According to r²SCAN+U, Al2NiO4 (space group Imma, no. 74) has a magnetic moment of 0.00 μ_B/atom.

According to DFT-r2SCAN, Pm2O3 (space group C2/m) (remark: 4f moments left out) has a magnetic moment of 0.00 μ_B/atom.